Simulation summary

Within DFT (r2SCAN), Al6GaBN8 (No. 115) ((001) plane strained biaxially by -1%) is found to have a calculated Eg of 3.81 eV. Cu3Cr (No. 225) was studied in hybrid DFT (HSE06) (remark: not the ground state), where its electronic DOS in a window of about ±0.2 eV centered on the Fermi energy equals 0.314 states/eV per atom, its electron spin polarization in an energy window around EF equals -2.47 %, its elastic stiffness c11 equals 89.17 GPa, its elastic stiffness c12 equals 110.6 GPa, its elastic stiffness c44 equals 71.80 GPa and its maximum spin magnetic moment on a single atom equals 3.834 μB.